Q: What does DFT-PBE give for the (10$\bar{1}$0) surface of TaCu in R$\bar{3}$m, rhombohedral (6.5 Å film)?
A: The electron work function is 4.4 eV.

As measured, Au (phase not stated) has a work function of 5.1 eV (clean surface in vacuum).
Q: What does DFT (LDA) give for the (0001) surface of hcp Au in P63/mmc (7.3 Å film) (remark: doubtful: the k-mesh, or the interpolation on it, may be too coarse)?
A: The electron work function is 5.6 eV.

Q: What does PBE+D3(BJ) give for a free-standing 2D crystal of Hf$_2$TaS$_2$Se$_4$ in Cm, monoclinic (1 layer)?
A: The electron work function is 5.0 eV.

Q: What does DFT-r2SCAN give for the (010) surface of marcasite-type CuSe$_2$ (12.2 Å film)?
A: The electron work function is 5.2 eV.

Q: What does DFT-r2SCAN give for a (110) slab of Ni$_2$ZnGa (about 8 Å thick, with Pb for the outermost Ga)?
A: The electron work function is 4.2 eV.

Q: What does DFT-PBE give for the (010) surface of ZrTi$_2$N$_3$ in Immm, orthorhombic (8.8 Å film)?
A: The electron work function is 2.6 eV.

Q: What does DFT-PBEsol give for the (010) surface of Pt$_5$NiSi$_3$ in Amm2, orthorhombic (16.9 Å film)?
A: The electron work function is 5.2 eV.

Q: What does DFT-PBEsol give for the (110) surface of delta-TiH2 in Fm-3m (14.1 Å film)?
A: The electron work function is 3.2 eV.

Task: estimate the DFT-PBE result for the (110) surface of MoCrB2 in I41md (4.3 Å film) (remark: doubtful).
Answer: electron work function 4.8 eV

Experimentally, Th (Fm-3m) has a work function of 3.35 eV (polycrystal, thermionic).
Task: estimate the r2SCAN+SOC result for the (110) surface of face-centered cubic Th (5.3 Å film).
Answer: electron work function 3.0 eV

Q: What does optB88-vdW give for the (110) surface of ordered Hf$_{0.5}$Ti$_{0.5}$GeSi in F222, orthorhombic (8.6 Å film)?
A: The electron work function is 4.0 eV.

Q: What does PBE+D3(BJ) give for a sheet of TaMoAs2I2 in Cm (2 layers) (remark: doubtful)?
A: The electron work function is 3.3 eV.